Computed values

* α-Ga₂O₃ (space group R3̄c), antimony incorporated on the gallium sublattice, neutral charge state: r²SCAN on-site force constant of Sb along the softest direction 14.3 eV/Å², on-site force constant of Sb along the intermediate principal axis 18.2 eV/Å², largest eigenvalue of the on-site force-constant matrix of Sb 18.2 eV/Å²
* zinc-blende BP (space group F-43m), Sb on B's site, neutral: r²SCAN (remark: rough, as its electronic state depends on the k-points) on-site force constant of Sb along the softest direction 19.7 eV/Å², on-site force constant of Sb along the intermediate principal axis 20.6 eV/Å², largest eigenvalue of the on-site force-constant matrix of Sb 20.6 eV/Å²
* 4H-SiC (space group P6₃mc), antimony incorporated on the silicon sublattice, 4H, hexagonal Si site, charge state +1: GGA-PBEsol (remark: from a small supercell, whose images affect the defect strongly) on-site force constant of Sb along the softest direction 27.7 eV/Å², on-site force constant of Sb along the intermediate principal axis 28.5 eV/Å², largest eigenvalue of the on-site force-constant matrix of Sb 28.5 eV/Å²
* cubic BN (space group F4̄3m), antimony incorporated on the boron sublattice, in the q = +2 charge state: GGA-PBEsol (remark: from a small supercell, whose images affect the defect strongly) on-site IFC of Sb (isotropic) 52.8 eV/Å²
* InN, antimony incorporated on the indium sublattice, in the q = +2 charge state: r²SCAN on-site force constant of Sb along the softest direction 25.7 eV/Å², on-site force constant of Sb along the intermediate principal axis 26.8 eV/Å², largest eigenvalue of the on-site force-constant matrix of Sb 26.8 eV/Å²